Computed values

Formula & System & Functional & Remark & Isotropic hyperfine parameter a for zirconium-91 [MHz] \\
\hline
monoclinic ZrO$_2$ & Ti$_\text{Zr}$–O$_\text{i}$ center, charge -1, spin 1/2, about C1 symmetry, nucleus: Zr with 8 O at 2.07 to 2.35 Å, 2.13 Å from the atom with the most spin & HSE06 & this charge is never the stable one; the isotropic part is numerically unsure by about 3 MHz; the isotropic part lacks core polarization & 15.3 \\